formula  space group  case  functional  result
Ti₂VSi₃C₆  P3m1  +2% uniaxial strain along [11-20]  HSE  near-Fermi-level density of states (DOS, window half-width ≈ 0.4 eV) 0.179 states/eV per atom
Zr₆CN₄O  C2  -1.5% biaxial strain in the (001) plane  HSE  near-Fermi-level density of states (DOS, window half-width ≈ 0.4 eV) 0.241 states/eV per atom; E_strain 8.371 meV/atom; average in-plane stress (tensile positive) -7.409 GPa
In₃Li  Pm3̄m  -  HSE  near-Fermi-level density of states (DOS, window half-width ≈ 0.4 eV) 0.322 states/eV per atom
WMg₆O₈  Fm3̄m  -  LDA (VWN)  near-Fermi-level density of states (DOS, window half-width ≈ 0.4 eV) 0.468 states/eV per atom